First-principles data

junction of two Si-terminated CaF2-type CoSi2(111) electrodes separated by a layer of C with an areal density of 11.4 atoms nm⁻², listed from the bottom up, close-packed rows parallel, the two leads aligned | DFT-r2SCAN (remark: an idealized interface; a lower structure may exist) | σ_Bader(C): -11.3 e/nm²
C11b WSi2(110)/C11b WSi2(110) interface containing 7.1 × 10¹⁴ C atoms/cm², listed from the bottom up, close-packed rows parallel | DFT-r2SCAN (remark: an idealized interface; a lower structure may exist) | σ_Bader(C): -8.0 e/nm²